Simulation summary

Crystal & Symmetry & Theory & Result \\
\hline
SrEu$_2$Al$_2$Ge$_4$ & C2/m, no. 12 & r²SCAN & minimum aluminum–germanium bond distance d$_{min}$ 2.52 angstrom; smallest germanium–germanium separation d$_{min}$ 2.60 angstrom; minimum europium–germanium bond distance d$_{min}$ 3.04 angstrom; minimum strontium–germanium bond distance d$_{min}$ 3.22 angstrom \\
Lu$_5$In$_3$O & I4/mcm, no. 140 & r²SCAN & minimum lutetium–oxygen bond distance d$_{min}$ 2.19 angstrom; smallest indium–indium separation d$_{min}$ 2.97 angstrom; minimum lutetium–indium bond distance d$_{min}$ 3.06 angstrom \\
LaScNi$_{10}$ & Pmmm, no. 47 & r²SCAN & smallest nickel–nickel separation d$_{min}$ 2.36 angstrom; minimum scandium–nickel bond distance d$_{min}$ 2.67 angstrom; minimum lanthanum–nickel bond distance d$_{min}$ 2.85 angstrom \\
Sr$_5$B$_4$TeO$_{14}$ & P4/mnc, no. 128 & r²SCAN & minimum boron–oxygen bond distance d$_{min}$ 1.35 angstrom; minimum tellurium–oxygen bond distance d$_{min}$ 1.88 angstrom; minimum strontium–oxygen bond distance d$_{min}$ 2.47 angstrom \\
VPd$_4$Pt$_3$ & Immm, no. 71 & r²SCAN & smallest platinum–platinum separation d$_{min}$ 2.69 angstrom; minimum vanadium–palladium bond distance d$_{min}$ 2.71 angstrom; minimum vanadium–platinum bond distance d$_{min}$ 2.71 angstrom; smallest palladium–palladium separation d$_{min}$ 2.76 angstrom \\
Tl3Sr2CeSe6 & C2/m, monoclinic & r²SCAN+rVV10 & minimum cerium–selenium bond distance d$_{min}$ 2.85 angstrom; minimum strontium–selenium bond distance d$_{min}$ 3.08 angstrom; minimum thallium–selenium bond distance d$_{min}$ 3.17 angstrom \\
Ti$_2$VB$_2$ & P4/mbm, no. 127 & r²SCAN & smallest boron–boron separation d$_{min}$ 1.79 angstrom; minimum titanium–boron bond distance d$_{min}$ 2.37 angstrom; minimum vanadium–boron bond distance d$_{min}$ 2.42 angstrom \\
francisite-type BiCu$_3$O$_2$(SeO$_3$)$_2$I & - & r²SCAN+U+rVV10 & minimum selenium–oxygen bond distance d$_{min}$ 1.69 angstrom; minimum copper–oxygen bond distance d$_{min}$ 1.94 angstrom; minimum bismuth–oxygen bond distance d$_{min}$ 2.26 angstrom; minimum copper–iodine bond distance d$_{min}$ 3.14 angstrom \\
SrSc$_4$Pt$_5$ & P4/mmm, no. 123 & r²SCAN & minimum scandium–platinum bond distance d$_{min}$ 2.74 angstrom; minimum strontium–platinum bond distance d$_{min}$ 3.28 angstrom \\
SrGe$_2$O$_3$S$_2$ & P2$_1$/c, no. 14 & r²SCAN & minimum germanium–oxygen bond distance d$_{min}$ 1.77 angstrom; minimum germanium–sulfur bond distance d$_{min}$ 2.11 angstrom; minimum strontium–oxygen bond distance d$_{min}$ 2.68 angstrom \\
Tl$_3$MnBr$_6$ & P$\bar{1}$, no. 2 & r²SCAN+U+rVV10 & minimum manganese–bromine bond distance d$_{min}$ 2.57 angstrom; minimum thallium–bromine bond distance d$_{min}$ 2.74 angstrom \\
NaBe$_2$F$_5$ & C2, no. 5 & r²SCAN & minimum beryllium–fluorine bond distance d$_{min}$ 1.48 angstrom; minimum sodium–fluorine bond distance d$_{min}$ 2.32 angstrom \\
NaAgRuBr$_6$ & P$\bar{3}$1c, no. 163 & r²SCAN+rVV10 & minimum ruthenium–bromine bond distance d$_{min}$ 2.50 angstrom; minimum silver–bromine bond distance d$_{min}$ 2.83 angstrom; minimum sodium–bromine bond distance d$_{min}$ 2.84 angstrom \\
FeCoIr2 & P4/mmm & r²SCAN & minimum cobalt–iridium bond distance d$_{min}$ 2.61 angstrom; minimum iron–iridium bond distance d$_{min}$ 2.61 angstrom \\
Ce$_3$CdAlS$_7$ & P6$_3$, no. 173 & r²SCAN & minimum aluminum–sulfur bond distance d$_{min}$ 2.24 angstrom; minimum cadmium–sulfur bond distance d$_{min}$ 2.65 angstrom; minimum cerium–sulfur bond distance d$_{min}$ 2.84 angstrom \\
RbRuS$_2$ & C2/c, no. 15 & r²SCAN+rVV10 & minimum ruthenium–sulfur bond distance d$_{min}$ 2.25 angstrom; minimum rubidium–sulfur bond distance d$_{min}$ 3.37 angstrom \\